Calculated properties

We ran SevenNet-l3i5 (machine-learned potential) on Au8Ag in I4/mmm and found that its minimum optical phonon frequency ω_min at the Γ point (imaginary modes negative) is 57.81 cm⁻¹.

We ran PET-OMat-S (machine-learned potential) on Fe₂Pd₅Ni₂Si in P4/mmm, tetragonal and found that its minimum optical phonon frequency ω_min at the Γ point (imaginary modes negative) is 50.95 cm⁻¹.

We ran r2SCAN on NbSe₂ in I4₁/a, tetragonal and found that its minimum optical phonon frequency ω_min at the Γ point (imaginary modes negative) is 23.86 cm⁻¹.

When InBN₂ in P3m1, trigonal is calculated with PET-OMat-S (machine-learned potential), the minimum optical phonon frequency ω_min at the Γ point (imaginary modes negative) is 170.2 cm⁻¹.

When WNi in Pmma is calculated with optB88-vdW, the minimum optical phonon frequency ω_min at the Γ point (imaginary modes negative) is 53.13 cm⁻¹.

When CsNa₂As in R3̄m, rhombohedral is calculated with MACE-MPA-0 (machine-learned potential), the minimum optical phonon frequency ω_min at the Γ point (imaginary modes negative) is 20.05 cm⁻¹.

When K₂Cu in P6/mmm, hexagonal is calculated with MACE-MPA-0 (machine-learned potential), the minimum optical phonon frequency ω_min at the Γ point (imaginary modes negative) is -54.33 cm⁻¹.

We ran PBEsol on MnCo₇ in P6̄m2, hexagonal (remark: doubtful) and found that its minimum optical phonon frequency ω_min at the Γ point (imaginary modes negative) is 148.2 cm⁻¹.